Formula & Functional & Remark & Breaking Co-C bond distance at the TS [Å] & d(C–H) at the transition state for the incipient bond [Å] & Magnitude of the imaginary vibrational wavenumber at the saddle point, slab kept rigid [cm⁻¹] & Q_ads^TS (Bader, net) [e] & Zero-point energy correction to the forward activation energy [eV] \\
\hline
surface reaction Co(CH2CHCH2)(ads) + H(ads) → Co(ads) + CH3CHCH2(ads) on Co/Si-terminated CoSi2(110) & rev-vdW-DF2 & the saddle is only one stage's, and another may be higher; DFT didn't follow the whole path & 2.06 & 1.54 & 759 & -0.31 & -0.02 \\